DFT results

Within PET-OMat-S (machine-learned potential), Ge$_\text{i}^{0}$ in calcium germanide Ca$_{5}$Ge$_{3}$ (I4/mcm) (32-atom cell, Ge-rich growth conditions) is found to have an E$_{f}$ of 0.7 eV.
Within r2SCAN, Ge$_\text{Co}^{0}$ (next to 11 Co and 1 Ge) in cobalt germanide Co$_{8}$Ge (I4/mmm) (27-atom cell, Co-rich growth conditions) is found to have an E$_{f}$ of 0.7 eV.
Within SevenNet-0 (machine-learned potential), N$_\text{i}^{0}$ in Ba-Pd-In compound Ba$_{2}$Pd$_{3}$In (R-3m) (24-atom supercell, referenced to the pure elements) is found to have an E$_{f}$ of 0.8 eV.
Within LDA, S$_\text{Te}^{0}$ (site 1 of 4) in Pb5 S2 Sn1 Te4 (Pm) (24-atom supercell, referenced to the pure elements) (remark: doubtful: it includes the strain energy of another functional's geometry) is found to have an E$_{f}$ of -0.1 eV.
C$_\text{i}^{0}$ in Sc-Ta-Fe compound ScTaFe$_{4}$ (F-43m) (24-atom supercell, referenced to the pure elements) was studied in HSE06 (remark: doubtful: it includes the strain energy of another functional's geometry), where its E$_{f}$ equals 2.1 eV.
V$_\text{Te}^{0}$ (8-fold site) in nickel aluminum telluride Ni$_{6}$AlTe$_{2}$ (Cm) (36-atom supercell, referenced to the pure elements) was studied in GAM (remark: doubtful: it includes the strain energy of another functional's geometry), where its E$_{f}$ equals 1.9 eV.
V$_\text{Li}^{0}$ in K2 Li2 S1 Se1 (P4mm) (24-atom supercell, referenced to the pure elements) was studied in r2SCAN, where its E$_{f}$ equals 3.3 eV.
V$_\text{Ti}^{0}$ (site 1 of 2) in Ti-Mn-Pt compound Ti$_{3}$MnPt$_{12}$ (P4/mmm) (32-atom supercell, referenced to the pure elements) was studied in GAM (remark: doubtful: it includes the strain energy of another functional's geometry), where its E$_{f}$ equals 3.3 eV.
Mn$_\text{Pd}^{0}$ (site 3 of 5) in Mn-Pd-Ga compound MnPd$_{14}$Ga (P4/mmm) (32-atom supercell, referenced to the pure elements) was studied in HSE06 (remark: doubtful: it includes the strain energy of another functional's geometry), where its E$_{f}$ equals -1.7 eV.
Within r2SCAN, V$_\text{S}^{0}$ (3-fold site) in platinum palladium sulfide Pt$_{4}$PdS$_{8}$ (R-3m) (26-atom supercell, referenced to the pure elements) is found to have an E$_{f}$ of 2.1 eV.
Rh$_\text{Ga}^{0}$ (8-fold site) in Cr-Rh-Ga compound CrRh$_{4}$Ga$_{3}$ (R-3m) (32-atom supercell, referenced to the pure elements) was studied in r2SCAN+rVV10, where its E$_{f}$ equals 2.3 eV.
Within MACE-MPA-0 (machine-learned potential), V$_\text{Pt}^{0}$ (next to 1 Ge and 11 Pt) in platinum germanide Pt$_{5}$Ge (C2/m) (36-atom cell, Pt-rich growth conditions) is found to have an E$_{f}$ of 0.7 eV.